Calculated properties

YMg14Hf (space group Amm2) by r2SCAN meta-GGA -> density of states at the Fermi energy including spin-orbit interaction 0.53 per eV per atom, cohesive energy including spin-orbit coupling 2.08 eV atom⁻¹
monoclinic BaSe$_{2}$ (space group C2/c, #15) by GW (G0W0@r2SCAN) -> theoretical direct band gap 2.27 eV, renormalisation factor Z at the valence-band maximum 0.76, Z$_{CBM}$ 0.77, theoretical electronic band gap E$_{g}$ with SOC included 2.16 eV, theoretical direct band gap with SOC 2.23 eV